With ωB97X-D3(BJ), we obtain for gaseous ZrCl3(hfac) (name: trichloro(hexafluoroacetylacetonato)zirconium) a distance from the Zr centre to the nearest ligand Cl atom of 2.324 angstrom, a maximum Zr–Cl distance (central atom to ligand) of 2.337 angstrom, a distance from the Zr centre to the nearest ligand O atom of 2.094 angstrom, a maximum Zr–O distance (central atom to ligand) of 2.200 angstrom, a smallest angle subtended at zirconium by two bonded chlorine atoms of 101 degrees and a largest Cl–Zr–Cl bond angle of 115 degrees.